First-principles data

α-quartz SiO$_2$ (P3$_2$21), rhenium incorporated on the silicon sublattice (Re$_{Si}$), charge +2, spin 1/2, about C2 symmetry, nucleus: Si with 4 O at 1.58 to 1.72 Å, 3.27 Å from the atom with the most spin, mean of 2 alike by DD-PBE0 on HSE06 geometries → Voronoi spin population of the atom 0.004 electrons
cubic diamond (C), substitutional niobium atom (Nb$_{C}$), charge -1, spin 1, about Td symmetry, nucleus: C with 4 C at 1.52 to 1.54 Å, 5.07 Å from the atom with the most spin, mean of 12 alike by r2SCAN on HSE06 geometries → Voronoi spin population of the atom 0.001 electrons